Simulation summary

YAuSi in P-6m2, (11-20) surface, 8.5 Å film by DFT-LDA => density of states within about 0.2 eV of the Fermi energy 0.492 states/eV per atom
rhombohedral Al$_{5}$PSb$_{4}$ in R3m, (11$\bar{2}$0) slab, 6.4 Å slab by DFT (r2SCAN) => surface energy σ 0.67 J m⁻²
InGa5Te4S2 in Cm, sheet, 1 layer by HISS => calculated smallest valence-to-conduction band gap at the same k-point 2.636 eV, directionally averaged hole effective mass (harmonic mean) 0.316 m_0
tetragonal ZrPd$_{5}$As in P4/mmm, neutral arsenic-on-palladium antisite defect (12-fold site), 28-atom cell, μ$_{i}$ = μ$_{i}$(pure element) by r²SCAN+rVV10 => formation energy 1.40 eV